We ran BEEF-vdW on a platinum dopant on a rhodium site (Pt_Rh) in TaRh2Zn [I4/mmm, No. 139] (substitution level 1/16) and found that its D(E) averaged from about 0.4 eV below to about 0.4 eV above E_F is 0.372 states/eV per atom.
When Mg2Au9 [C2/m, No. 12] is calculated with HSE06 hybrid DFT, the D(E) averaged from about 0.4 eV below to about 0.4 eV above E_F is 0.217 states/eV per atom.
We ran r2SCAN meta-GGA on a neutral iridium-on-calcium antisite defect (Ir_Ca) (14-fold site) in Ca5Ir2Bi [Fmmm, No. 69] (32-atom simulation cell) and found that its D(E) averaged from about 0.4 eV below to about 0.4 eV above E_F is 0.476 states/eV per atom.
We ran r2SCAN+SOC on the (100) surface plane of monoclinic hafnium dioxide (15.1 Å slab) and found that its CBM depth below vacuum is 3.26 eV. Experimentally, HfO2 (phase not stated) has an electron affinity of 2.7 eV.
When a neutral Bi-on-Te antisite (site 2 of 2) in Sc8Bi3AsTe4 [R-3m] (32-atom cell, from the pure elements) is calculated with GGA-PBEsol, the ΔE_f is 0.93 eV.
We ran MACE-MPA-0+D3(BJ) (machine-learned potential) on an atomically thin sheet of YSiTe3 [P-31m, No. 162] (3-layer) and found that its cleaving energy is 0.41 J m⁻².
When the (100) surface of GaAlP2 [C2/m] (6.4 Å film) is calculated with TASK, the CBM depth below vacuum is 2.54 eV.
We ran rMS-RPBEl on an iridium dopant on a copper site (Ir_Cu) in stannite-type CZGeS (substitution level 1/8) (remark: doubtful: it includes the strain energy of another functional's geometry) and found that its substitution energy is 2.95 eV.
When LaPdGa4 [Cmcm, No. 63] is calculated with PET-OMat-S (machine-learned potential), the lowest zone-center optical phonon frequency (negative if imaginary) is 50.58 1/cm.
When CdHg4SSe4 [F222, No. 22] is calculated with r2SCAN meta-GGA, the lattice parameter a is 6.126 Å, the unit cell dimension b is 6.129 Å and the lattice parameter c is 30.56 Å.
When Co3Cu3S8 [R-3m, No. 166] is calculated with r2SCAN+rVV10, the D(E) averaged from about 0.4 eV below to about 0.4 eV above E_F is 0.507 states/eV per atom.
We ran HSE06 hybrid DFT on a gallium dopant on a platinum site (Ga_Pt) (site 2 of 3) in Pt3Al [P4/mbm, No. 127] (substitution level 1/24) and found that its D(E) averaged from about 0.4 eV below to about 0.4 eV above E_F is 0.339 states/eV per atom.
We ran DFT-LDA on the (111) surface plane of ZrCd3 [Pm-3m, No. 221] (10.0 Å slab) (remark: doubtful) and found that its D(E) averaged from about 0.2 eV below to about 0.2 eV above E_F is 0.853 states/eV per atom.
We ran HSE06 hybrid DFT on Sn substituting for In (site 2 of 3) in In3Ga2Al3As8 [P222] (1 in 6) (remark: doubtful: it includes the strain energy of another functional's geometry) and found that its substitution energy is 1.47 eV.
When the (11-20) surface of InSbSnS [R3m] (9.5 Å film) is calculated with r2SCAN meta-GGA, the valence band maximum below the vacuum level is 4.82 eV.
We ran HSE06+D3(BJ) on a tellurium dopant on a selenium site (Te_Se) (3-fold site) in laitakarite (Bi4Se3) [R-3m, No. 166] (substitution level 1/12) and found that its theoretical E_gap (HOMO-LUMO) is 0.000 eV.
When the (100) surface plane of Ca2MgNi2 [Immm, No. 71] (10.3 Å slab) is calculated with vdW-DF-cx, the work function φ is 3.15 eV.
When the (001) surface plane of Sc2TaNbGe2 [P-4m2, No. 115] (7.4 Å slab) is calculated with vdW-DF-C09, the work function φ is 2.14 eV.
We ran GGA-PBEsol on the (010) surface of MnAlSi [Pnma] (7.6 Å film) and found that its γ_surf is 2.67 J m⁻².
We ran GGA-PBEsol on the (110) surface plane of HfIrSn [F-43m, No. 216] (11.1 Å slab) and found that its work function φ is 4.20 eV.
When BaCuCrTe3 [P21/m, No. 11] is calculated with r2SCAN meta-GGA, the highest spin magnetic moment among all atomic sites is 3.349 Bohr magnetons.
When an antimony dopant on a bismuth site (Sb_Bi) (site 2 of 2) in triclinic bismuth orthotantalate (substitution level 1/4) is calculated with SevenNet-l3i5+D3(BJ) (machine-learned potential), the substitution energy is 0.41 eV.
We ran DFT-LDA on the (10-11) surface plane of RhCo4 [R-3m, No. 166] (8.8 Å slab) and found that its work function φ is 4.97 eV.
We ran MACE-MPA-0 (machine-learned potential) on Cs2CdGeS4 [I-4] and found that its formation energy per atom is -0.84 eV per atom.